Computed values

crystal & space group & functional & density of states within about 0.2 eV of the Fermi level [states/eV per atom] & spin polarisation near the Fermi level [%] & largest spin moment on one atom [μB] \\
\hline
AlFe2LaO6 & #123 & r²SCAN & 0.280 & -20.68 & 3.403 \\